[HSE06 hybrid DFT] barium tetratitanate in Pmmn, chlorine dopant on an oxygen site, reduced coordinates (0.25, 0.6, 0.94), position 4e (remark: further charges may be stable): spectral width of the emission at T = 300 K (h⁺ capture, initial q = 0) = 0.67 eV
[r2SCAN+rVV10 with HSE06 band edges] K3AlP2 in P-1, interstitial P (remark: further charges may be stable): (-/0) defect level above the top of the valence band = 0.79 eV, (-/0) defect level below the bottom of the conduction band = 0.61 eV
[r2SCAN+rVV10] Sb2S3 in C2/m, (001) surface, ending in S over S and Sb: surface energy = 0.12 J m-2
[r2SCAN with HSE06 band edges] ZnAl2S4 in Fd-3m, interstitial S: number of unpaired electrons in the +3 charge state = 1, number of unpaired electrons in the +2 charge state = 0.00, number of unpaired electrons in the +1 charge state = 1, number of unpaired electrons in the 0 charge state = 0.00